DFT results

r2SCAN+rVV10 run on YbIn₂Se₄ in Cccm, absolute temperature 300 K finished: a-axis κph within one 100 nm crystallite = 0.94 W/m-K, phonon thermal conductivity in the b direction inside one 100 nm grain = 0.62 W/m-K, κL along c in a single 100 nm grain = 0.56 W/m-K
r2SCAN run on MgTiF6 in R-3, at 600 K finished: a-axis κph within one 100 nm crystallite = 2.1 W/m-K, phonon thermal conductivity in the b direction inside one 100 nm grain = 2.1 W/m-K, κL along c in a single 100 nm grain = 2.5 W/m-K
r2SCAN run on Zn₂Ge₃O₈ in C2/m, absolute temperature 300 K finished: a-axis κph within one 100 nm crystallite = 4.6 W/m-K, phonon thermal conductivity in the b direction inside one 100 nm grain = 6.4 W/m-K, κL along c in a single 100 nm grain = 7.7 W/m-K
r2SCAN run on Ti(SeO₃)₂ in P2₁/c, absolute temperature 300 K finished: a-axis κph within one 100 nm crystallite = 1.7 W/m-K, phonon thermal conductivity in the b direction inside one 100 nm grain = 1.4 W/m-K, κL along c in a single 100 nm grain = 1.1 W/m-K
r2SCAN run on Sr₂CuFeO₃S in P4/nmm, absolute temperature 300 K finished: a-axis κph within one 100 nm crystallite = 2.6 W/m-K, phonon thermal conductivity in the b direction inside one 100 nm grain = 2.6 W/m-K, κL along c in a single 100 nm grain = 0.89 W/m-K
r2SCAN run on CoAl₂Cr₃S₈ in R3m, absolute temperature 300 K finished: a-axis κph within one 100 nm crystallite = 6.1 W/m-K, phonon thermal conductivity in the b direction inside one 100 nm grain = 6.1 W/m-K, κL along c in a single 100 nm grain = 5.2 W/m-K
r2SCAN+U run on α-CrPO4-type SrCo₂Fe(PO₄)₃, absolute temperature 600 K finished: a-axis κph within one 100 nm crystallite = 1.8 W/m-K, phonon thermal conductivity in the b direction inside one 100 nm grain = 1.7 W/m-K, κL along c in a single 100 nm grain = 2.0 W/m-K
r2SCAN+rVV10 run on SnSe2 in R-3m, at 300 K finished: a-axis κph within one 100 nm crystallite = 6.7 W/m-K, phonon thermal conductivity in the b direction inside one 100 nm grain = 6.7 W/m-K, κL along c in a single 100 nm grain = 0.71 W/m-K
r2SCAN run on Sc₂Se₂S in Immm, absolute temperature 600 K finished: a-axis κph within one 100 nm crystallite = 4.0 W/m-K, phonon thermal conductivity in the b direction inside one 100 nm grain = 3.7 W/m-K, κL along c in a single 100 nm grain = 1.6 W/m-K
r2SCAN run on CuHg₂AlS₄ in I4̄, absolute temperature 300 K finished: a-axis κph within one 100 nm crystallite = 0.66 W/m-K, phonon thermal conductivity in the b direction inside one 100 nm grain = 0.66 W/m-K, κL along c in a single 100 nm grain = 0.52 W/m-K
r2SCAN run on La₂CuS₄ in P2₁/c, absolute temperature 300 K finished: a-axis κph within one 100 nm crystallite = 0.49 W/m-K, phonon thermal conductivity in the b direction inside one 100 nm grain = 0.57 W/m-K, κL along c in a single 100 nm grain = 0.52 W/m-K
r2SCAN run on TbBi₂O₄I in P4/mmm, absolute temperature 600 K finished: a-axis κph within one 100 nm crystallite = 3.2 W/m-K, phonon thermal conductivity in the b direction inside one 100 nm grain = 3.2 W/m-K, κL along c in a single 100 nm grain = 0.56 W/m-K
r2SCAN run on MgIn₂F₈ in C2/m, absolute temperature 300 K finished: a-axis κph within one 100 nm crystallite = 5.1 W/m-K, phonon thermal conductivity in the b direction inside one 100 nm grain = 3.1 W/m-K, κL along c in a single 100 nm grain = 3.0 W/m-K
r2SCAN run on dierbium trisulfide (Er₂S₃) in Pnma, absolute temperature 600 K finished: a-axis κph within one 100 nm crystallite = 1.3 W/m-K, phonon thermal conductivity in the b direction inside one 100 nm grain = 1.8 W/m-K, κL along c in a single 100 nm grain = 1.2 W/m-K
r2SCAN+rVV10 run on SrAu₂S₂ in I4₁/amd, absolute temperature 300 K finished: a-axis κph within one 100 nm crystallite = 1.8 W/m-K, phonon thermal conductivity in the b direction inside one 100 nm grain = 1.8 W/m-K, κL along c in a single 100 nm grain = 1.1 W/m-K
r2SCAN run on BaBe₂(BO₃)₂ in Fddd, absolute temperature 300 K finished: a-axis κph within one 100 nm crystallite = 2.9 W/m-K, phonon thermal conductivity in the b direction inside one 100 nm grain = 2.4 W/m-K, κL along c in a single 100 nm grain = 5.4 W/m-K